Computed values

MgZrCo2 (Fm-3m) by GGA-PBEsol -> density of states within about 0.2 eV of the Fermi level 0.414 states/eV per atom, mean Fermi velocity 3.456 10⁵ m/s, shear modulus (Hill average) 71.70 GPa, Young's modulus (Hill average) 184.7 GPa, elastic constant C11 227.5 GPa, elastic constant C12 103.8 GPa
PdGa3, (100)-cut slab, about 8 Å thick by GGA-PBEsol (remark: doubtful) -> density of states within about 0.2 eV of the Fermi level 0.355 states/eV per atom